First-principles data

DD-PBE0 on HSE06 geometries gives the (V_O + Al_Si) complex in Si2N2O (disilicon dinitride oxide) [Cmc2_1] (0 charge state, S = 1/2, symmetry close to C1) (remark: this charge is never the stable one) a total spin population on the Al atoms of 0.20 electrons, a total spin population on the N atoms of 0.30 electrons, a total spin population on the O atoms of 0.02 electrons and a total spin population on the Si atoms of 0.47 electrons. RPBE ΔSCF on r²SCAN+rVV10 geometries predicts that a surface Si atom (bonded to 4 Ni and Si, and to N of the adsorbate; level with the adsorbate-free surface's top heavy atom) beside intact adsorbed NH3 on pristine NiSi(010) in the Pnma setting with b as the smallest lattice parameter (at a coverage of 0.89/nm²) (remark: its lab check passed, but had no case like this; the thin slab distorts; the surface is metastable, as it has a lower form) has a Si 2p3/2 BE (vs. E_F, one-point calibration to experiment) of 99.97 eV and a Si 2p3/2 relative binding energy (substrate line set to zero) of 0.29 eV. HSE06 ΔSCF on r²SCAN+rVV10 geometries gives a Si atom (bonded to H and 3 N, and to O of the surface) of intact adsorbed SiH(NMe2)3 on bare amorphous InGaZnO4 (coverage 0.86 per nm²) (remark: not checked against measurements; one small patch, and a learned potential made the glass; at best metastable, as a reacted form is lower; a bond of the surface opens) a core-level Si 2p3/2 binding-energy shift (relative to Si bonded to H and 3 N in gaseous SiH(NMe2)3) of 0.92 eV. RPBE//rev-vdW-DF2 predicts that SiH* on Ir(211) (1.09 nm² of surface per periodic cell) (remark: at best metastable in rev-vdW-DF2; a forced packing, past saturation) has an E_f per adsorbate at 16.4 nm⁻² (average, referenced to SiH4(g) and H2(g)) of -0.67 eV.